DFT results

adsorbate-free Ir(111), surface Ir atom (bonded to 9 Ir, and to Br of the adsorbate; 0.1 Å above the adsorbate-free surface's top heavy atom) beside intact adsorbed HBr, surface concentration Γ = 0.98 nm⁻²; r²SCAN on r²SCAN+rVV10 geometries (remark: at best metastable, as a reacted form is lower); Bader charge of Ir (ground state) -0.01 e; Bader charge of Ir (with the core hole, counting its charge) -0.16 e